We ran DFT-r2SCAN on a V_O–2H complex near the a-SiO₂/β-Ga₂O₃(-201) interface (1.0 Å deep, β-Ga₂O₃ side of interface 1) (remark: one site in one model; the passivant doesn't stay bonded at the defect; its depth differs with its charge; not checked against measurements) and found that its binding energy (positive if bound) relative to 2 separate atoms of interstitial H 5.2 Å into the β-Ga2O3 (Fermi level at mid-gap of β-Ga2O3) is 0.96 eV.